r2SCAN+SOC run on Rb3TlS3 in C2/m finished: spin splitting of the valence band = 0.00 meV, valence-band spin-splitting coefficient α = 0.00 eV Å, spin splitting ΔCB = 0.00 meV, conduction band spin splitting parameter αc = 0.00 eV Å
r2SCAN+SOC run on SnTl2S3 in C2/m, #12 finished: spin splitting of the valence band = 0.00 meV, valence-band spin-splitting coefficient α = 0.00 eV Å, spin splitting ΔCB = 0.00 meV, conduction band spin splitting parameter αc = 0.00 eV Å
r2SCAN+SOC run on AlAgNa2P2 in Ibam, #72 finished: spin splitting of the valence band = 0.00 meV, valence-band spin-splitting coefficient α = 0.00 eV Å, spin splitting ΔCB = 0.00 meV, conduction band spin splitting parameter αc = 0.00 eV Å
r2SCAN+SOC run on AuTlK2Cl6 in P-1, #2 finished: spin splitting of the valence band = 0.00 meV, valence-band spin-splitting coefficient α = 0.00 eV Å, spin splitting ΔCB = 0.00 meV, conduction band spin splitting parameter αc = 0.00 eV Å
r2SCAN+SOC run on ZnC4N2F18As2 in P21/c, #14 finished: spin splitting of the valence band = 0.00 meV, valence-band spin-splitting coefficient α = 0.00 eV Å, spin splitting ΔCB = 0.00 meV, conduction band spin splitting parameter αc = 0.00 eV Å
r2SCAN+SOC run on C18H20Cl6N2Si2 in P-1, #2 finished: spin splitting of the valence band = 0.00 meV, valence-band spin-splitting coefficient α = 0.00 eV Å, spin splitting ΔCB = 0.00 meV, conduction band spin splitting parameter αc = 0.00 eV Å
r2SCAN+SOC run on Th2Ta2O9 in C2221 finished: spin splitting of the valence band = 5 meV, spin splitting ΔCB = 13 meV, conduction band spin splitting parameter αc = 0.11 eV Å
r2SCAN+SOC run on C14H11NO3 in P21 finished: spin splitting of the valence band = 0.00 meV, spin splitting ΔCB = 0.00 meV
r2SCAN+SOC run on silver sulfide (Ag2S) in Cmcm, #63 finished: spin splitting of the valence band = 0.00 meV, valence-band spin-splitting coefficient α = 0.00 eV Å, spin splitting ΔCB = 0.00 meV, conduction band spin splitting parameter αc = 0.00 eV Å
r2SCAN+SOC run on RhSbS4 in C2/m, #12 finished: spin splitting of the valence band = 0.00 meV, valence-band spin-splitting coefficient α = 0.00 eV Å, spin splitting ΔCB = 0.00 meV, conduction band spin splitting parameter αc = 0.00 eV Å
r2SCAN+SOC run on YNbNi2Sn2 in Pmn21 finished: spin splitting of the valence band = 0.00 meV, valence-band spin-splitting coefficient α = 0.09 eV Å, spin splitting ΔCB = 14 meV, conduction band spin splitting parameter αc = 0.40 eV Å
r2SCAN+SOC run on V3InBa2O11 in P21/c, #14 finished: spin splitting of the valence band = 0.00 meV, valence-band spin-splitting coefficient α = 0.00 eV Å, spin splitting ΔCB = 0.00 meV, conduction band spin splitting parameter αc = 0.00 eV Å
r2SCAN+SOC run on C8H9N5O2S in P-1, #2 finished: spin splitting of the valence band = 0.00 meV, valence-band spin-splitting coefficient α = 0.00 eV Å, spin splitting ΔCB = 0.00 meV, conduction band spin splitting parameter αc = 0.00 eV Å
r2SCAN+SOC run on As2OS2 in P1, #1 finished: spin splitting of the valence band = 0.00 meV, spin splitting ΔCB = 0.00 meV, conduction band spin splitting parameter αc = 0.10 eV Å
r2SCAN+SOC run on C38H36 in P-1, #2 finished: spin splitting of the valence band = 0.00 meV, valence-band spin-splitting coefficient α = 0.00 eV Å, spin splitting ΔCB = 0.00 meV, conduction band spin splitting parameter αc = 0.00 eV Å
r2SCAN+SOC run on aktashite (Hg3Cu6As4S12) finished: spin splitting of the valence band = 0.00 meV, valence-band spin-splitting coefficient α = 0.07 eV Å, spin splitting ΔCB = 0.00 meV, conduction band spin splitting parameter αc = 0.06 eV Å
r2SCAN+SOC run on AlGaSr2Te5 in Cmc21, #36 finished: spin splitting of the valence band = 0.00 meV, valence-band spin-splitting coefficient α = 0.07 eV Å, spin splitting ΔCB = 14 meV, conduction band spin splitting parameter αc = 0.66 eV Å
r2SCAN+SOC run on silver thioarsenate (Ag3AsS4) in I-42m, #121 finished: spin splitting of the valence band = 55 meV, spin splitting ΔCB = 0.00 meV
r2SCAN+SOC run on Ir4BaSe8 in C2/m, #12 finished: spin splitting of the valence band = 0.00 meV, valence-band spin-splitting coefficient α = 0.00 eV Å, spin splitting ΔCB = 0.00 meV, conduction band spin splitting parameter αc = 0.00 eV Å
r2SCAN+SOC run on strontium nitride bromide (Sr2NBr) in P63/mmc, #194 finished: spin splitting of the valence band = 0.00 meV, valence-band spin-splitting coefficient α = 0.00 eV Å, spin splitting ΔCB = 0.00 meV, conduction band spin splitting parameter αc = 0.00 eV Å
r2SCAN+SOC run on AuCsSiSe3 in C2/m, #12 finished: spin splitting of the valence band = 0.00 meV, valence-band spin-splitting coefficient α = 0.00 eV Å, spin splitting ΔCB = 0.00 meV, conduction band spin splitting parameter αc = 0.00 eV Å
r2SCAN+SOC run on C6H14N2 in P21/c finished: spin splitting of the valence band = 0.00 meV, valence-band spin-splitting coefficient α = 0.00 eV Å, spin splitting ΔCB = 0.00 meV, conduction band spin splitting parameter αc = 0.00 eV Å
r2SCAN+SOC run on Ga2GeO5 in Pnnm, #58 finished: spin splitting of the valence band = 0.00 meV, valence-band spin-splitting coefficient α = 0.00 eV Å, spin splitting ΔCB = 0.00 meV, conduction band spin splitting parameter αc = 0.00 eV Å
r2SCAN+SOC run on CaTlSbI6 in P312, #149 finished: spin splitting of the valence band = 210 meV, valence-band spin-splitting coefficient α = 0.83 eV Å, spin splitting ΔCB = 16 meV, conduction band spin splitting parameter αc = 0.46 eV Å